Computed values

Crystal	Space group	System	Method	Remark	Result
4-layer stack of InSe in AbbA BaaB AbbA BaaB stacking	-	stacking notation starts at the bottom, capitals mark anions	LDA	not checked against measurements	valence band edge referenced to the upper vacuum level -5.595 eV; CB edge position vs. top vacuum level -4.867 eV
amorphous InGaZnO4 of low density (4.75 g/cm³)	-	O atom (bonded to 2 In and 1 Ga; 3.21 Å from the defect) at interstitial H (charge +1; as a hydroxyl; nearest metals In at 2.7 Å, In at 2.8 Å, Zn at 2.9 Å, In at 3.2 Å and In at 3.6 Å)	r²SCAN	such values missed their lab check; a learned potential made the glass; includes a lasting rearrangement of the glass	nuclear quadrupole coupling constant C_Q of ¹⁷O 4.02 MHz; η_Q 0.31
SiH₂I₂ on Si(100)-(2×1) bearing an OH–H pair on every dimer in the same-side (non-alternating) arrangement along the row	-	molecular adsorbate, areal density 0.85 nm⁻²	r2SCAN+rVV10	not checked against measurements	electronic adsorption energy ΔE_ads, exothermic negative -0.51 eV
bulk ScF3	Pm-3m	etch reaction ScF3(s) + HNMe2(g) → ScF2(NMe2)(g) + HF(g)	r2SCAN+rVV10	-	overall energy of reaction per atom etched 4.98 eV
Si₀.₅Ge₀.₅(100) with each Si–Ge dimer capped by OH at Si and H at Ge, alternating sides along the row	-	etch step (*Ge)(*GeH)(*Si)Si(OH) + HF(g) → (*GeH)(*Si)SiF(OH) + *GeH (HF breaking the Si-Ge back bond), target Si bound before the step to O at 1.66 Å, another Si at 2.36 Å and two Ge neighbours at 2.39 and 2.47 Å, 2.39 Å bond severed, in-plane cell area 1.22 nm²	r2SCAN+rVV10	this method missed its lab check on barriers; one random arrangement of the alloy	intrinsic activation barrier (referenced to the adsorbed reactants) 1.70 eV; barrier height relative to the separated reactants 0.98 eV; back-reaction barrier 1.76 eV
Li/Ta co-substituted wurtzite AlN with cation-site fractions of 16.7% Li and 16.7% Ta	-	fully relaxed Al₃₂Li₈Ta₈N₄₈ supercell, one special quasi-random structure	PBEsol	-	longitudinal acoustic velocity along c (open circuit) 6.49 km/s
wurtzite Al0.75Sc0.25N with Y on 8.33% of the cation sites	-	(0001) film at +1% biaxial strain, one quasi-random Al32Sc12Y4N48 cell	LDA	not checked against measurements	lattice parameter a 3.298 Å; cell parameter c 4.895 Å
one added water molecule (whole or as two hydroxyls) in amorphous In-Zn oxide (In:Zn = 1:3)	-	mean over sites beside voids, Fermi level at the conduction band minimum, against water vapour	HSE06 (relaxed in HSE06)	a learned potential made the glass; not checked against measurements, and a related check on crystals missed; without dispersion; the sites that gave a value needn't be typical	formation energy (charge 0, as a whole molecule) -0.27 eV
gaseous SiMe2(nBu)⁻	-	singlet, anion of: butyldimethylsilicon	ωB97X-D3(BJ)	-	min. Si-C distance (centre to ligand) 1.947 Å; longest Si(center)–C(ligand) distance 1.955 Å; smallest C–Si–C valence angle 96 degrees; widest C–Si–C angle 100 degrees
Σ3(557̄)/(1̄1̄3)[11̄0] asymmetric tilt GB in diamond cubic C	-	-	PBEsol	from thin grains and few k-points, so it can be tenths of an eV off; a lower structure may exist; may depend on the cell's size	highest occupied level minus bulk valence band maximum -0.29 eV; lowest unoccupied level minus the bulk CBM -0.17 eV
the gas-phase dissociation CH3CF3⁺ → CF3CH2⁺ (rearranged) + H	-	parent molecule: 1,1,1-trifluoroethane	ωB97M-V//ωB97X-D3(BJ)	not checked against measurements	dissociation energy (T = 0 K) 1.11 eV
Heusler YAu2In	Fm-3m	r2SCAN structure	LAK	-	ρ₀λ product (constant mean free path approximation) 11.9 ×10⁻¹⁶ Ω m²
transition state in the aqueous cleavage of the Zr-N bond of ZrF3-NHZr(OH)3 (a cluster model of the oxidised surface of a nitride of Zr) by water	-	3 further explicit waters, in pure water, hydrolysis; at this point: Zr-N breaks	B3LYP-D4/C-PCM	-	distance between the central Zr and the leaving N 3.638 Å; modulus of the imaginary frequency ω_i 68 cm⁻¹
Si substituting for Al at the coincidence interface of NiAl(110) with bcc Ta(110)	-	solute coverage 1 atom per 0.70 nm², 2:3 coincidence cell, 0° rotation, Ta strained 0.1% and 0.1%	PBEsol	the same calculation in r2SCAN missed its lab check; an idealized interface, with no sites tried inside the Ta; the conductor would break within itself first	Rice-Wang change in work of separation per solute atom, solute on the NiAl fracture surface (negative if embrittling) 0.09 eV
gas-phase dissociative electron attachment e⁻ + AlCl2(OPh) → AlCl(OPh)⁻ + Cl	-	-	PBE0-D3(BJ)//ωB97X-D3(BJ)	not checked against measurements	thermochemical threshold E_th(0 K) 2.69 eV
gas-phase reaction of RhCl(PF₃) with CH₄ giving the oxidative-addition product RhH(CH₃)Cl(PF₃)	-	-	ωB97X-D3(BJ)	-	molar activation entropy from infinitely separated reactants along the singlet reaction path at 1 bar and 298 K -140.0 J/(mol K); ZPE contribution to ΔH‡ relative to the separated reactants on the singlet surface -0.9 kJ mol⁻¹
the reaction SiH3I* → SiH3* + I* on Mo(321)	-	-	harmonic transition-state theory on r2SCAN+rVV10//rev-vdW-DF2	the same calculation in rev-vdW-DF2 missed its lab check on barriers; it probably has a faster way to split; no saddle, as the path falls straight to the products; a reactant or product has no intact minimum	log10 of the reverse reaction rate per site in s⁻¹ at unit coverages and 300 °C -9.1
clean monoclinic ZrO₂(1̄11) slab	-	surface Zr atom (bonded to 6 O, and to Cl of the adsorbate; 1.3 Å below the adsorbate-free surface's top heavy atom; one of 2 alike) beside reacted Cl2 (split into Cl (on O) and Cl (on Zr)), at a coverage of 0.75/nm²	r2SCAN on r2SCAN+rVV10 geometries	other products may be lower	Bader effective charge of zirconium in the ground state 2.62 e; Bader charge on core-ionised Zr, counting the hole's positive charge 2.65 e; range (max − min) of Zr 3d5/2 shifts over like atoms in the initial-state approximation 0.21 eV
amorphous TiO2 with 4.1 OH per nm²	-	bis(ethylcyclopentadienyl)ruthenium adsorbed on a full inhibitor layer of trimethoxy(propyl)silane (bound by Si(nPr)(OMe)3 + H* → SiC5H13O2* + CH4O; 2.0 per nm²), less one molecule per cell,, 1.46 nm² cell	transition-state theory on rev-vdW-DF2//r2SCAN+rVV10	not checked against measurements; one patch of a glass that a learned potential made; with estimated vibrations	molecular desorption activation energy from the local Arrhenius slope at 250 °C 0.72 eV; log10 of the molecular desorption rate constant in s⁻¹ at 150 °C 9.6; log10 of the molecular desorption rate constant in s⁻¹ at 250 °C 11.3; log10 of the molecular desorption rate constant in s⁻¹ at 350 °C 12.4
isolated Al⁰–Pt⁰ atom pair	-	most stable electronic state found within the spin-unrestricted approach	scalar-relativistic r2SCAN	-	twice the total spin projection (2S_z) at 0.25 Å 1; twice the total spin projection (2S_z) at 0.3 Å 3; twice the total spin projection (2S_z) at 0.35 Å 3; twice the total spin projection (2S_z) at 0.4 Å 1; twice the total spin projection (2S_z) at 0.45 Å 1; twice the total spin projection (2S_z) at 0.5 Å 3
Hf₂PbC MAX phase	-	(0001)-oriented single crystal, current in the (0001) plane at 90° to [112̄0], completely diffuse boundary scattering at the surfaces	r2SCAN + a Boltzmann size-effect model	not checked against measurements; its bulk resistivity comes from a calculation that missed its lab check	resistivity at 295 K for a film thickness of 5 nm 16.1 μΩ-cm; resistivity at 295 K for a film thickness of 10 nm 14.3 μΩ-cm; resistivity at 295 K for a film thickness of 20 nm 13.3 μΩ-cm
conversion of adsorbed CH₂C(O)CHC(CH)O and adsorbed oxygen into adsorbed CH₂C(O)CHC(C)O and adsorbed OH on Rh(211)	-	-	harmonic transition-state theory on rev-vdW-DF2	this method missed its lab check on barriers	200 °C forward rate constant per site at unit coverages, log10(k/s⁻¹) -0.7; 300 °C forward rate constant per site at unit coverages, log10(k/s⁻¹) 1.7; 400 °C forward rate constant per site at unit coverages, log10(k/s⁻¹) 3.5; log10 of the reverse reaction rate per site in s⁻¹ at unit coverages and 300 °C -1.9
wurtzite AlN	P63mc	Zn on Al's site, in its lowest form at each charge	HSE06	not checked against measurements	defect level E(0/-1) − E_v, hydrostatic strain with ΔV/V₀ = -1.5% 0.904 eV; defect level E(0/-1) − E_v, hydrostatic strain with ΔV/V₀ = +1.5% 0.903 eV; CTL (0/-1) referenced to the valence band edge, -2% in-plane biaxial strain on (001) 0.962 eV; CTL (0/-1) referenced to the valence band edge, +2% in-plane biaxial strain on (001) 0.810 eV; (0/-1) charge transition level above the VBM at -1% strain under uniaxial stress along [100], most favorable defect orientation 0.920 eV; (0/-1) charge transition level above the VBM at +1% strain under uniaxial stress along [100], most favorable defect orientation 0.885 eV
As-substituted Si₃Ge (P-4m2, 2.08% of Si atoms replaced, dopant density 7.5×10²⁰ cm⁻³)	-	ordered alloy, periodic array of neutral dopants, site beside 2 Si and 2 Ge, at the undoped r2SCAN lattice, site symmetry mm2, no spin-orbit coupling	HSE06 on r2SCAN geometries	not checked against measurements; another form is close in energy, and other methods may prefer it	rigid-band E_F − E_CBM of the pure host at equal electron concentration 0.404 eV; DOS at the Fermi level in the rigid-band approximation (undoped host, same electron density) 4.1e+21 per eV per cm³
bare C54-TiSi2(001)	-	reaction Ru(tmm)(CO)3 → Ru(tmm)(CO)2* + CO* (Ru(tmm)(CO)3 = tricarbonyl(trimethylenemethane)ruthenium) at a full inhibitor layer of 3-hexyne (bound by hexyne → C6H9* + H*; 2.6 per nm²), less one molecule per cell,, 1.57 nm² cell	r2SCAN+rVV10	not checked against measurements; other bonds change too; the slab has a lower form	ΔE_r for forming the adsorbed products from the non-interacting reactants -1.50 eV
the aqueous cleavage of the Si-O bond of Si(OSiH3)2(OH)-OSiH3 (a cluster model of SiO2) by HF with H3O⁺	-	3 further explicit waters, etchant at 1 mol/L, its parts already together, associative path	r2SCAN-D4/SMD//B3LYP-D4	this method missed its lab check	Gibbs energy change ΔG for forming the prereaction complex from the separated reactants at 25 °C 24.8 kJ mol⁻¹; first transition-state free energy with respect to infinitely separated reactants (silicon–fluorine bond formation and hydrogen transfer, 25 °C) 66.9 kJ mol⁻¹; free energy of intermediate 1 (adduct) at 25 °C with respect to the separated reactants 48.2 kJ mol⁻¹; Gibbs energy ΔG of transition state 2 (transfer of hydrogen) relative to the infinitely separated reactants at 25 °C 47.6 kJ mol⁻¹; relative free energy at 25 °C of the adduct formed as the second intermediate, with the sum of the isolated reactants set to zero 44.4 kJ mol⁻¹; Gibbs free energy of the product complex relative to the separated reactants at 25 °C 21.0 kJ mol⁻¹
Re-for-W substitution in amorphous W₂N	-	avg. over sites	r²SCAN	a learned potential made the glass	Bader effective charge of Re, positive for electron loss -0.32 e; atomic volume of Re from Bader analysis 17.5 Å3; on-site magnetic moment of Re 0.0 μB; nearest-neighbour distance from Re 2.33 Å
ligand-exchange intermediate for HfCl₄(g) + AlH₃(g) → HfHCl₃(g) + AlH₂Cl(g)	-	singlet, both breaking and forming bonds present	ωB97M-V//ωB97X-D3(BJ)	not checked against measurements	enthalpy relative to the separated reactants at 298 K -100.5 kJ mol⁻¹
SiH₂F₂(ads) on Si-terminated WSi₂(112), tetragonal phase	-	-	detailed balance with unit sticking on optB88-vdW//rev-vdW-DF2	the same calculation in rev-vdW-DF2 missed its lab check on binding energies	log10 k_des (s⁻¹) at 200 °C 12.3; log10 k_des (s⁻¹) at 300 °C 12.7; log10 k_des (s⁻¹) at 400 °C 12.9
polar o-ZrO₂ with 6.25% of the cations replaced by Lu and 1.56% of the O sites left vacant as compensation	-	(001) epitaxial film, 0% biaxial strain, alloy modeled by one Zr₃₀Lu₂O₆₃ SQS	r²SCAN	not checked against measurements	lattice parameter a 5.289 Å; lattice parameter b 5.082 Å; cell parameter c 5.120 Å
gaseous IrMe2⁻	-	singlet, anion of: dimethyliridium	ωB97X-D3(BJ)	a ground state's spin is unsure	distance from central Ir to ligand C 1.973 Å; C–Ir–C valence angle 121 degrees
Ta at the Rh/α-Al₂O₃ coincidence phase boundary, (111) plane of Rh against the Al-terminated (0001) plane of α-Al₂O₃	-	area per solute 0.75 nm², supercell with 3:1 surface cells, rotation angle 30°, in-plane strains in Al₂O₃ of -2.2% and -2.2%	r²SCAN	not checked against measurements; an idealized interface, with no sites tried inside the Al2O3; the cell's two interfaces act on each other across the thin layer; the host has moments that may be an artifact	free-surface segregation energy in rhodium, solute on the Rh fracture surface, referenced to a bulk substitutional site (negative if bound) -0.43 eV